DFT results

second transition state in the aqueous oxidation of the Si-H bond of Si(SiH3)2F-H (a cluster model of silicon) by H2O2 with NH3, 3 further explicit waters, etchant at 1 mol/L, its parts already together, multistep oxidation; at this point: H-O forms, Si-H breaks and O-O breaks | B3LYP-D4/C-PCM | Si–H(leaving group) distance: 1.617 Å | imaginary-mode frequency νi (magnitude): 644 cm-1
the product complex of the gas-phase reaction MoH2Cp2 + Si(OH)3(Si(OH)3) → MoH(Si(OH)3)Cp2 + SiH(OH)3, singlet; second reactant: a molecular model of an oxygen vacancy, which is an Si-Si bond; surface modeled: silica | ωB97X-D3(BJ) | silicon–hydrogen distance for the bond that the reaction forms: 1.47 Å | Mayer bond order for the silicon–hydrogen bond established in the course of the reaction: 0.96
intermediate in the aqueous oxidation of the Si-H bond of SiH3-H by H2O2 with NH3, 3 further explicit waters, etchant at 1 mol/L, its parts already together, multistep oxidation; at this point: adduct | B3LYP-D4/C-PCM | Si–H(leaving group) distance: 1.496 Å | new-bond length d(Si–O): 2.049 Å | angle θ between the newly formed bond and the bond to the leaving group (LG): 78 °
transition state in the aqueous cleavage of the Si-H bond of SiH(CH3)2-H (a cluster model of hydrogen-rich SiC or SiCO) by HF, 3 further explicit waters, etchant at 1 mol/L, direct path with no adduct; at this point: Si-F forms, Si-H breaks and 4 H transfers | B3LYP-D4/C-PCM | Si–H(leaving group) distance: 1.633 Å | imaginary-mode frequency νi (magnitude): 454 cm-1 | forming Si–F bond distance: 1.888 Å | attack angle relative to the bond to the leaving group: 171 °
the first transition state in the aqueous oxidation of the Si-H bond of SiH(GeH3)(OH)-H (a cluster model of SiGe) by H2O2, 3 further explicit waters, etchant at 1 mol/L, multistep oxidation; at this point: Si-O forms and 2 H transfers | B3LYP-D4/C-PCM | Si–H(leaving group) distance: 1.488 Å | imaginary-mode frequency νi (magnitude): 518 cm-1 | forming Si–O bond distance: 1.908 Å | attack angle relative to the bond to the leaving group: 88 °
the transition state in the aqueous oxidation of the Si-H bond of SiH(GeH3)2-H (a cluster model of SiGe) by H2O2 with HCl, 3 further explicit waters, etchant at 1 mol/L, its parts already together, one-step oxidation; at this point: Si-O forms, H-O forms, Si-H breaks, O-O breaks and H transfer | B3LYP-D4/C-PCM | Si–H(leaving group) distance: 1.573 Å | imaginary-mode frequency νi (magnitude): 798 cm-1 | forming Si–O bond distance: 2.960 Å | attack angle relative to the bond to the leaving group: 8 °
first transition state in the aqueous oxidation of the Si-H bond of SiH2(SiH3)-H (a cluster model of silicon) by H2O2 with F⁻, 3 further explicit waters, etchant at 1 mol/L, its parts already together, multistep oxidation; at this point: Si-F forms | B3LYP-D4/C-PCM | Si–H(leaving group) distance: 1.532 Å | imaginary-mode frequency νi (magnitude): 78 cm-1 | forming Si–F bond distance: 2.261 Å | attack angle relative to the bond to the leaving group: 178 °
first intermediate in the aqueous cleavage of the Si-H bond of Si(SiH3)F2-H (a cluster model of silicon) by OH⁻ with N(CH3)4⁺, 3 further explicit waters, etchant at 1 mol/L, its parts already together, associative path; at this point: adduct | B3LYP-D4/C-PCM | Si–H(leaving group) distance: 1.487 Å | new-bond length d(Si–O): 1.697 Å | angle θ between the newly formed bond and the bond to the leaving group (LG): 117 °